DFT results

formula & case & functional & remark & result \\
\hline
a-SiO$_{2}$ (4.1 OH/nm²) & reaction O-H* + Ru(EtCp)2 → O-Ru(EtCp)* + EtCpH (Ru(EtCp)2 = bis(ethylcyclopentadienyl)ruthenium) at a full inhibitor layer of dichlorodimethylsilane (bound by SiMe2Cl2 + H* → SiC2H6Cl* + HCl; 2.8 per nm²), in-plane cell area 1.45 nm², pressure of the gas 10 Pa & transition-state theory on HSE06-D3(BJ)//r²SCAN+rVV10 & not checked against measurements; one patch of a glass that a learned potential made; the slab has a lower form; with estimated vibrations & Arrhenius activation energy of the surface reaction starting from the adsorbed state at 250 °C 2.59 eV; common logarithm of the forward reaction rate coefficient (per second, from the adsorbed state) at 250 °C -13.9; common logarithm of the rate coefficient for the reverse process (per second) at 250 °C 8.7; E$_{a}$ for desorption of the gaseous product (Arrhenius, 250 °C) 0.64 eV; base-10 logarithm of the product desorption rate constant in s⁻¹ at 250 °C 11.6; log10 of the fraction of impinging molecules that react at 250 °C -26.7 \\
hydroxylated monoclinic ZrO2(-111), with 4.5 bridging OH per nm² & reaction O-H* + Ru(dmpd)2 → O-Ru(dmpd)* + Hdmpd (Ru(dmpd)2 = bis(2,4-dimethylpentadienyl)ruthenium), 1.33 nm² cell, gas at 10 Pa & transition-state theory on r²SCAN+rVV10 & this method missed its lab check on sticking probabilities & Arrhenius activation energy of the surface reaction starting from the adsorbed state at 250 °C 1.35 eV; log10 of the prefactor of the reaction from the adsorbed state in s⁻¹ at 250 °C 12.2; common logarithm of the forward reaction rate coefficient (per second, from the adsorbed state) at 250 °C -0.8; common logarithm of the rate coefficient for the reverse process (per second) at 250 °C 5.3; log10 of the fraction of impinging molecules that react at 250 °C -8.8 \\
a-HfO$_{2}$ (6.7 OH/nm²) & reaction O-H* + HfCp2Cl2 → O-Hf(C5H5)2Cl* + HCl (HfCp2Cl2 = dichlorobis(cyclopentadienyl)hafnium) at a full inhibitor layer of bis(dimethylamino)dimethylsilane (bound by SiMe2(NMe2)2 + H* → SiC4H12N* + C2H7N; 1.7 per nm²), less one molecule per cell,, in-plane cell area 1.19 nm², pressure of the gas 10 Pa & transition-state theory on HSE06-D3(BJ)//r²SCAN+rVV10 & not checked against measurements; from a constrained structure, not a true saddle; one patch of a glass that a learned potential made; with estimated vibrations & Arrhenius activation energy of the surface reaction starting from the adsorbed state at 250 °C 1.46 eV; common logarithm of the forward reaction rate coefficient (per second, from the adsorbed state) at 250 °C -0.6; log10 of the fraction of impinging molecules that react at 250 °C -3.9 \\
a-Al$_{2}$O$_{3}$ (7.2 OH/nm²) & reaction [C5H7O2]* + Mo(CO)6 → [C5H7O2]Mo(CO)5* + CO at a full inhibitor layer of acetylacetone (enol) (bound by Hacac + OH* → C5H7O2* + H2O; 3.6 per nm²), less one molecule per cell,, in-plane cell area 1.11 nm², pressure of the gas 10 Pa & transition-state theory on HSE06-D3(BJ)//r²SCAN+rVV10 & not checked against measurements; one patch of a glass that a learned potential made; the slab has a lower form; with estimated vibrations & Arrhenius activation energy of the surface reaction starting from the adsorbed state at 250 °C 1.26 eV; common logarithm of the forward reaction rate coefficient (per second, from the adsorbed state) at 250 °C 1.1; common logarithm of the rate coefficient for the reverse process (per second) at 250 °C 8.0; log10 of the fraction of impinging molecules that react at 250 °C -11.3 \\
NH$_{2}$/NH-terminated amorphous Si$_{3}$N$_{4}$ (4.3 NH$_{2}$/nm², 4.3 NH/nm²) & reaction N-H* + MoO2Cl2 → N-MoO2Cl* + HCl at a full inhibitor layer of methanesulfonic acid (bound by MeSO3H + NH2* → CH3SO3* + NH3; 3.4 per nm²), in-plane cell area 1.16 nm², pressure of the gas 10 Pa & transition-state theory on ωB97M-V//r²SCAN+rVV10 & not checked against measurements; its edge-sharing tetrahedra may be unusually reactive; one patch of a glass that a learned potential made; the slab has a lower form; with estimated vibrations & Arrhenius activation energy of the surface reaction starting from the adsorbed state at 400 °C 1.81 eV; common logarithm of the forward reaction rate coefficient (per second, from the adsorbed state) at 400 °C -0.3; common logarithm of the rate coefficient for the reverse process (per second) at 400 °C 5.3; log10 of the fraction of impinging molecules that react at 400 °C -11.6 \\
bare W(110) & reaction [C4H7O]* + HfI4 → I* + [C4H7O]HfI3* at a full inhibitor layer of butanal (bound by butanal → C4H7O* + ½ H2; 4.0 per nm²), 1.48 nm² cell, gas at 10 Pa & transition-state theory on r²SCAN+rVV10 & not checked against measurements; from a constrained structure, not a true saddle; the top may be a constrained point on the way into the layer; with estimated vibrations & Arrhenius activation energy of the surface reaction starting from the adsorbed state at 250 °C 0.33 eV; log10 of the prefactor of the reaction from the adsorbed state in s⁻¹ at 250 °C 12.1; common logarithm of the forward reaction rate coefficient (per second, from the adsorbed state) at 250 °C 8.9; log10 of forward reaction events per site per second at 250 °C, disregarding the reverse reaction -2.1 \\
Cu(111) (clean surface) & reaction [C4H9O3P]H* + RuO4 → [C4H9O3P]RuO3(OH)* at a full inhibitor layer of butylphosphonic acid (bound by BuPO3H2 → PC4H10O3* + ½ H2; 5.4 per nm²), less one molecule per cell,, in-plane cell area 1.48 nm², pressure of the gas 10 Pa & transition-state theory on rev-vdW-DF2//r²SCAN+rVV10 & not checked against measurements; from a constrained structure, not a true saddle; its electronic state is in doubt; the adsorbed precursor is ionized, so this holds only at about one per cell; the rate leaves out the wait in a deeper state, so may be far too fast; the reference layer relaxed to a lower form; the top may be a constrained point on the way into the layer; with estimated vibrations & Arrhenius activation energy of the surface reaction starting from the adsorbed state at 250 °C 0.90 eV; common logarithm of the forward reaction rate coefficient (per second, from the adsorbed state) at 250 °C 3.4 \\
Ru(0001) (clean surface) & reaction [C2H3O2]* + Ru(dmbd)(CO)3 → [C2H3O2]Ru(dmbd)(CO)2* + CO (Ru(dmbd)(CO)3 = tricarbonyl(2,3-dimethylbutadiene)ruthenium) at a full inhibitor layer of acetic acid (bound by AcOH → C2H3O2* + ½ H2; 7.6 per nm²), in-plane cell area 1.57 nm², pressure of the gas 10 Pa & transition-state theory on optB88-vdW//r²SCAN+rVV10 & not checked against measurements; an unconfirmed saddle; with estimated vibrations & Arrhenius activation energy of the surface reaction starting from the adsorbed state at 250 °C 2.27 eV; common logarithm of the forward reaction rate coefficient (per second, from the adsorbed state) at 250 °C -10.1; common logarithm of the rate coefficient for the reverse process (per second) at 250 °C 11.1; log10 of the fraction of impinging molecules that react at 250 °C -24.2 \\
Si0.5Ge0.5(100), with OH on each dimer's Si and H on its Ge, on alternate sides of the row & reaction OH* + BuSH → SBu* + H2O (BuSH = butanethiol), in-plane cell area 1.22 nm², pressure of the gas 10 Pa & transition-state theory on ωB97M-V//r²SCAN+rVV10 & r2SCAN+rVV10 missed its lab check on sticking probabilities; one random arrangement of the alloy; with estimated vibrations & Arrhenius activation energy of the surface reaction starting from the adsorbed state at 250 °C 1.44 eV; common logarithm of the forward reaction rate coefficient (per second, from the adsorbed state) at 250 °C -2.3; common logarithm of the rate coefficient for the reverse process (per second) at 250 °C -0.4; log10 of the fraction of impinging molecules that react at 250 °C -14.2 \\
AlN(0001), with NH2 on three in four of the top Al atoms and NH3 on the rest, carrying the product of Ru(tmm)(CO)3 → Ru(tmm)(CO)2* + CO & reaction Ru(tmm)(CO)2* + H2 → Ru(tmm)(CO)2(H2) (which leaves the surface), in-plane cell area 1.00 nm², pressure of the gas 10 Pa & transition-state theory on ωB97M-V//r²SCAN+rVV10 & not checked against measurements; the polar slab has an unscreened field; the precursor's own reaction is doubtful & Arrhenius activation energy of the surface reaction starting from the adsorbed state at 250 °C 0.86 eV; common logarithm of the forward reaction rate coefficient (per second, from the adsorbed state) at 250 °C 3.7; common logarithm of the rate coefficient for the reverse process (per second) at 250 °C 5.7; log10 of the fraction of impinging molecules that react at 250 °C -8.5 \\
clean TiN(100) surface & reaction [C4H9O3P]H* + HfCl4 → [C4H9O3P]HfCl3* + HCl at a full inhibitor layer of butylphosphonic acid (bound by BuPO3H2 → PC4H10O3* + ½ H2; 5.6 per nm²), in-plane cell area 1.78 nm², pressure of the gas 10 Pa & transition-state theory on optB88-vdW//r²SCAN+rVV10 & not checked against measurements; from a constrained structure, not a true saddle; its electronic state is in doubt; with estimated vibrations & Arrhenius activation energy of the surface reaction starting from the adsorbed state at 250 °C 5.06 eV; common logarithm of the forward reaction rate coefficient (per second, from the adsorbed state) at 250 °C -37.2 \\
Cu$_{2}$O(100) with 5.6 bridging OH per 100 Å² (model for the native oxide on copper) & reaction OH* + aniline → NHPh* + H2O, in-plane cell area 1.43 nm², pressure of the gas 10 Pa & transition-state theory on HSE06-D3(BJ)//r²SCAN+rVV10 & r2SCAN+rVV10 missed its lab check on sticking probabilities & Arrhenius activation energy of the surface reaction starting from the adsorbed state at 250 °C 0.72 eV; common logarithm of the forward reaction rate coefficient (per second, from the adsorbed state) at 250 °C 5.4; common logarithm of the rate coefficient for the reverse process (per second) at 250 °C 4.4; log10 of the fraction of impinging molecules that react at 250 °C -3.8 \\
amorphous TiO2 with 4.1 OH per nm² & reaction O-H* + MoCl5 → O-MoCl4* + HCl at a full inhibitor layer of 3-hexyne (bound by hexyne + H* → C6H11*; 2.7 per nm²), 1.46 nm² cell, gas at 10 Pa & transition-state theory on r²SCAN+rVV10 & not checked against measurements; from a constrained structure, not a true saddle; one patch of a glass that a learned potential made; with estimated vibrations & Arrhenius activation energy of the surface reaction starting from the adsorbed state at 400 °C 0.64 eV; log10 of the prefactor of the reaction from the adsorbed state in s⁻¹ at 400 °C 13.2; common logarithm of the forward reaction rate coefficient (per second, from the adsorbed state) at 400 °C 8.4; log10 of the fraction of impinging molecules that react at 400 °C -3.4 \\